First-principles data

BaAg2SiS2Te2(100) (C2), 7.1 Å thick film by r2SCAN => mean distance to the closest neighbouring atom 2.486 Å, distance between the top and bottom atomic planes of the slab 7.142 Å, minimum nearest-neighbour distance 2.112 Å
Mg2Sn2GeO8 (C2/m), Sn-site Sb (Sb_{Sn}), 1 in every 4 substituted by OFR2 (remark: doubtful: it includes the strain energy of another functional's geometry) => energy of substitution 1.87 eV